DFT results

1. Hf5Mo5Ge6 (P321), neutral Hf vacancy (15-fold site), 32-atom cell, from the pure elements: DFT-HSE06 (remark: doubtful: it includes the strain energy of another functional's geometry) defect formation energy 2.67 eV
2. Ti3AuAl2 (P4/mmm): DFT-r2SCAN density of states within about 0.4 eV of the Fermi level 0.834 states/eV per atom
3. LiSbO3 (R-3c, no. 167), (11-20) facet, 7.8-Å-thick slab: HISS electron affinity 5.62 eV
4. SnIr2Sc3 (P4/mmm, no. 123): DFT-PBEsol density of states within about 0.2 eV of the Fermi level 0.433 states/eV per atom, shear modulus (Hill average) 53.87 GPa, Young's modulus (Hill average) 139.9 GPa, elastic constant C11 237.7 GPa, elastic constant C12 57.74 GPa, elastic constant C13 73.70 GPa
5. H2CuFe2As2O10 (P-1), Sb substituting for As, 1 in 4: WC (remark: not the ground state; doubtful) net spin moment of the cell 18 μB, largest spin moment on one atom 4.024 μB
6. Cr3VNb2W2C6 (Pm, no. 6): MACE-MPA-0 (machine-learned potential) energy of formation -0.22 eV per atom
7. Pd2AuSn (P4/mmm), neutral Sn vacancy, 32-atom cell, from the pure elements: DFT-PBEsol defect formation energy 1.31 eV
8. ordered Cs0.5Rb0.5NaSe0.75S0.25 (I4mm, no. 107): BLYP (remark: doubtful: it includes the strain energy of another functional's geometry) energy of mixing from CsRbNa2S2 and CsRbNa2Se2 in the P4mm structure 2.673 meV/atom